First-principles data

pristine (0001) facet of Re, ordered monolayer of the phosphonic acid C4H11O3P (R-PO(OH)2 → RPO3H* + ½ H2, R = butyl) by rev-vdW-DF2 (remark: this kind of calculation missed its lab check) → surface coverage that minimizes the energy per molecule (out of 3.81, 4.36 and 5.08) 5.08 molecules/nm²
bare β-Ga2O3(010), ordered monolayer of the alcohol C4H10O (R-OH → RO* + H*, R = butyl, H* on a surface anion) by rev-vdW-DF2 (remark: this kind of calculation missed its lab check; at one density or more, includes a rearrangement of the surface) → surface coverage that minimizes the energy per molecule (out of 1.46, 2.91 and 4.37) 1.46 molecules/nm²
pristine (111) facet of Au, ordered monolayer of the carboxylic acid C13H23F3O2 (R-COOH → RCOO* + ½ H2, R = 12,12,12-trifluorododecyl) by BEEF-vdW on rev-vdW-DF2 geometries (remark: this kind of calculation missed its lab check; without the herringbone reconstruction) → surface coverage that minimizes the energy per molecule (out of 3.43, 3.92 and 4.58) 3.43 molecules/nm²
pristine (110) facet of Cu, ordered monolayer of the phosphonic acid C4H11O3P (R-PO(OH)2 → RPO3H* + ½ H2, R = butyl) by r2SCAN+rVV10 on rev-vdW-DF2 geometries (remark: this kind of calculation missed its lab check) → surface coverage that minimizes the energy per molecule (out of 3.19, 3.72 and 4.46) 4.46 molecules/nm²